Simulation summary

Ni4Au3 in No. 139 / vdW-DF2 / net magnetic moment: 0.27 μB/atom
MgMnAu14 in No. 123, Mg_Au^{0} defect (site 3 of 5), relative to the pure elements, supercell of 32 atoms / DFT-PBEsol / formation energy: -1.62 eV
Zr4NiZn3(110) surface in No. 123, 4.6 Å thick film / DFT-r2SCAN / mean distance to the nearest neighbour: 2.676 Å / distance between the film's outermost nuclei: 2.662 Å / shortest distance between two atoms: 2.453 Å
ZnMnSiO5 in No. 2, Mn_Zn^{0} defect, relative to the pure elements, supercell of 32 atoms / r2SCAN+rVV10 (remark: not the ground state) / formation energy: -0.86 eV
Mg2Pd5PtB in No. 107 / sX-LDA (remark: doubtful: it includes the strain energy of another functional's geometry) / energy of mixing from Mg2Pt6B and Mg2Pd6B in the Fm-3m structure: -11.37 meV/atom
TiCu3(10-10) surface in No. 194, 9.2 Å thick film / DFT-HSE06 / density of states within about 0.2 eV of the Fermi level: 0.447 states/eV per atom
Pd3In7 in No. 229, Sn_In defect (4-fold site), 1 out of 28 / DFT-HSE06 / density of states within about 0.4 eV of the Fermi level: 0.194 states/eV per atom
LaPd3S4 in No. 223, v_Pd^{0} defect, 32 atoms per supercell / DFT-r2SCAN / mean outward shift of the defect site's first shell of neighbours: 0.075 Å / largest shift of a host atom: 0.077 Å